Simulation summary

crystal  space group  system  theory  remark  result
moganite (SiO$_{2}$)  No. 15  hydrogen substitutional on oxygen (H$_{\mathrm{O}}$) (site 1 of 3), 1 out of 24  r2SCAN+D3(BJ)  -  net spin moment of the cell 1 μB; largest spin moment on one atom 0.139 μB
ordered TlCl$_{0.6}$Br$_{0.4}$  No. 12  oxygen substitutional on chlorine (O$_{\mathrm{Cl}}$) (6-fold site), 16.7% O substitution  WC  -  net spin moment of the cell 1 μB; largest spin moment on one atom 0.396 μB
CoLi$_{2}$GeS$_{4}$  No. 7  tellurium substitutional on sulfur (Te$_{\mathrm{S}}$) (site 1 of 4), 1 out of 16  PBEsol  -  net spin moment of the cell 12 μB; largest spin moment on one atom 2.118 μB
Ag$_{3}$NaK$_{2}$C$_{6}$N$_{6}$  No. 162  neutral nitrogen vacancy (V$_{\mathrm{N}}$), 36-site supercell  r2SCAN+rVV10  -  net spin moment of the cell 3 μB
titanium aluminum nitride (Ti$_{4}$AlN$_{3}$)  No. 194  chromium substitutional on aluminum (Cr$_{\mathrm{Al}}$), 25% Cr substitution  r2SCAN+rVV10  doubtful: the moment doesn't fit the electron count, so bands are partly filled on this k-mesh  net spin moment of the cell 3.253 μB; largest spin moment on one atom 3.173 μB
Ca2CoTeO6  P21/c  neutral O vacancy (site 1 of 3), 40-atom cell  r2SCAN+rVV10  -  net spin moment of the cell 12 μB; largest spin moment on one atom 2.602 μB
thallium chromium sulfide (TlCr$_{5}$S$_{8}$)  No. 12  neutral sulfur vacancy (V$_{\mathrm{S}}$) (site 2 of 4), 28-site supercell  PBEsol  not the ground state; doubtful: it relaxed to a cell whose proportions differ from the given one's by over 8%  net spin moment of the cell 28.5 μB; largest spin moment on one atom 2.796 μB
orthorhombic CaTiO3  Pnma  Ta substituting for Ti, 25% Ta  r²SCAN  doubtful  net spin moment of the cell 0.280 μB; largest spin moment on one atom 0.071 μB
zinc-blende InN  -  rhenium substitutional on indium (Re$_{\mathrm{In}}$), 1 out of 16  PBEsol  doubtful: the moment doesn't fit the electron count, so bands are partly filled on this k-mesh  net spin moment of the cell 0.963 μB; largest spin moment on one atom 0.474 μB
chalcopyrite GaCuSe$_{2}$  -  vanadium substitutional on copper, 1 out of 10  r2SCAN+D3(BJ)-ATM  -  net spin moment of the cell 3.926 μB; largest spin moment on one atom 2.776 μB
manganese bismuth sulfide (MnBi$_{2}$S$_{4}$)  No. 2  antimony substitutional on manganese (Sb$_{\mathrm{Mn}}$) (site 2 of 2), 1 out of 4  MS0  not the ground state; doubtful: the moment doesn't fit the electron count, so bands are partly filled on this k-mesh  net spin moment of the cell 14.92 μB; largest spin moment on one atom 4.453 μB
BaH$_{2}$O$_{7}$Cl$_{2}$  No. 15  selenium substitutional on chlorine (Se$_{\mathrm{Cl}}$), 1 out of 4  PBEsol  -  net spin moment of the cell 1 μB; largest spin moment on one atom 0.209 μB